Simulation summary

r2SCAN ΔSCF on r2SCAN+rVV10 geometries gives an O atom (in HO2; bonded to O, and to 3 La of the surface) of the adsorbed product of the step OH* + H2O2 → OOH* + H2O on hydroxylated hexagonal La2O3(0001), with 10.0 OH per nm² (coverage 0.83 per nm²) (remark: not checked against measurements; one of several forms of this termination; the surface is metastable, as it has a lower form; the product may have lower forms) an initial-state term of the O 1s core-level binding-energy shift relative to O with H and O neighbours in gaseous H2O2 of -2.59 eV.